{"compound": "orthorhombic Pr3CoNi", "space_group": "Pnnm", "method": "DFT (PBE)", "V/N [A^3/atom]": 25}
{"compound": "trigonal In3GaTe2Se2", "space_group": "P3m1", "system": "-1.5% [1-100] uniaxial strain", "method": "PBE+D3(BJ)", "V/N [A^3/atom]": 31}
{"compound": "Fe6GeSi", "space_group": "P4/mmm", "system": "+1% biaxial strain in the (001) plane", "method": "SevenNet-0 (machine-learned potential)", "energy difference ΔE with respect to the unstrained lattice [meV/atom]": 1.009, "average in-plane stress (σxx + σyy)/2 (tensile > 0) [GPa]": 1.360}
{"compound": "In5GaSe6", "system": "nanosheet, isotropic in-plane strain of -0.75%", "method": "DFT (PBEsol)", "calculated min. direct gap [eV]": 1.837}